Computed values

Ti3Ir2NiIn2Al in Amm2, (010) surface, 19.0 Å film
functional: GGA-PBEsol
surface energy: 1.98 J/m²

trigonal Zr₃CoAl₃Sn₂ in P31m, no. 157, neutral Al vacancy (VAl), 27-atom cell
functional: GGA-PBEsol
net spin moment of the cell: 0.000 μB
largest spin moment on one atom: 0.000 μB

LaAuAs in P3m1
functional: PET-OMAD-S (machine-learned potential)
formation energy: -1.01 eV per atom

tetragonal Ag₂CuSbS₄ in I-42m, no. 121, substitutional Se on the S site (SeS), 1 in 16
functional: DFT-LDA
remark: doubtful: it includes the strain energy of another functional's geometry
substitution energy: 0.32 eV

monoclinic WMoS₃Se in P2/m, no. 10, isolated sheet, 2 layers
functional: HSE06+D3
ionization potential: 6.06 eV

MgCdSTe in R3m, (11-20) surface, 10.8 Å film
functional: AM05
ionization potential: 5.16 eV

hexagonal HfMn₆Sn₆ in P6/mmm, no. 191, (10-11) slab, 4.1 Å film
functional: GGA-PBEsol
net magnetic moment: 1.45 μB per atom

tetragonal Ba₂Pd₄SnSb₃ in P-4m2, no. 115, neutral Sb vacancy (VSb) (5-fold site), 30-atom cell, from the pure elements
functional: N12
remark: doubtful: it includes the strain energy of another functional's geometry
formation energy: 2.30 eV

Au8Ag, (110) film, about 12 Å thick ({100} on the underlying cubic axes), with Pt for the outermost Au
functional: HSEsol
work function: 5.93 eV

monoclinic Mn₂Cl₂BrI in Cm, no. 8, substitutional Cu on the Mn site (CuMn) (next to 3 Br and 3 Cl), 1 in 8
functional: Hartree-Fock
net spin moment of the cell: 4 μB
largest spin moment on one atom: 4.791 μB

orthorhombic Sr₂Rh₄CuSb₃ in C222, no. 21
functional: GGA-PBEsol
lattice constant a: 6.117 Å
lattice constant b: 6.123 Å
lattice constant c: 10.89 Å

Y5SiSe5 in C2/m, (100) surface, 12.1 Å film
functional: HSE12
remark: doubtful: it includes the strain energy of another functional's geometry
surface energy: 1.25 J/m²

rhombohedral HgZn₅S₄Te₂ in R3, no. 146, substitutional Cl on the S site (ClS) (site 1 of 2), 1 in 8
functional: r²SCAN
lattice constant a: 7.073 Å
lattice constant c: 20.06 Å
mean distance from the doped site to its 4 nearest neighbours: 2.680 Å
change in volume per atom: 2.915 %

cubic RbKNaCuF₆ in F-43m, no. 216
functional: GGA-PBEsol
density: 3.753 g/cm³
mean distance to the nearest neighbour: 2.153 Å
lattice constant a: 8.317 Å
mean distance from K to its 12 nearest neighbours: 2.945 Å
mean distance from Rb to its 12 nearest neighbours: 2.945 Å

tetragonal Y₅AuSe₄ in I4/m, no. 87, substitutional Zr on the Y site (ZrY) (next to 2 Au and 4 Se), 1 in 20
functional: HSE
substitution energy: 1.17 eV

hexagonal Sc₂TeSe in P6₃/mmc, no. 194
functional: PET-OMat-S (machine-learned potential)
shear modulus (Hill average): 39.47 GPa
Young's modulus (Hill average): 99.93 GPa
elastic constant C11: 106.6 GPa
elastic constant C12: 46.54 GPa
elastic constant C13: 53.31 GPa
elastic constant C33: 123.3 GPa

YZrMo4 in F-43m, Nb substituting for Zr, 1 in 4
functional: r²SCAN
density of states within about 0.4 eV of the Fermi level: 0.784 states/eV per atom

monoclinic K₃Sb₂ in C2/c, no. 15, (110) slab, 12.9 Å film
functional: r2SCAN+rVV10
work function: 2.50 eV

monoclinic K₂Li₂ThS₄ in C2/m, no. 12, (010) slab, 6.2 Å film
functional: HSE
electron affinity: 1.33 eV

orthorhombic Zr₂CoNiSb₂ in Fdd2, no. 43
functional: v2-sregTM
density of states within about 0.4 eV of the Fermi level: 0.472 states/eV per atom

orthorhombic MnPt₄Zn₃ in Pmmm, no. 47
functional: r²SCAN
density: 14.92 g/cm³
mean distance to the nearest neighbour: 2.670 Å
lattice constant a: 3.506 Å
lattice constant b: 4.053 Å
lattice constant c: 8.078 Å
mean distance from Pt to its 12 nearest neighbours: 2.738 Å

tetragonal Sr₃Pt₄Al₄ in I-42m, no. 121, neutral Pt self-interstitial (Ptᵢ), 33-atom cell, from the pure elements
functional: r²SCAN
formation energy: 0.45 eV

monoclinic Mg₂Y₂Cu in C2/c, no. 15, neutral Cu antisite on the Y site (CuY), 30-atom cell
functional: SG4
density of states within about 0.4 eV of the Fermi level: 0.848 states/eV per atom

tetragonal YRu₂Zn₂C in P4/mmm, no. 123
functional: HSE
density of states within about 0.4 eV of the Fermi level: 0.333 states/eV per atom
shear modulus (Hill average): 93.74 GPa
Young's modulus (Hill average): 237.4 GPa
elastic constant C11: 385.7 GPa
elastic constant C12: 99.68 GPa
elastic constant C13: 88.24 GPa